{"formula": "Hf7B10N2(0001) surface", "sg": "P-6m2, No. 187", "xc": "r2SCAN meta-GGA", "work function [eV]": 4.22}
{"formula": "Ta3Co16(11-20) surface", "sg": "P6_3/m, No. 176", "xc": "r2SCAN meta-GGA", "work function [eV]": 4.52}
{"formula": "VReSi4", "sg": "C2/m", "case": "(110) surface", "xc": "r2SCAN meta-GGA", "work function [eV]": 5.03}
{"formula": "Mn3Ga4(010) surface", "sg": "C2/m, No. 12", "xc": "r2SCAN meta-GGA", "work function [eV]": 4.40}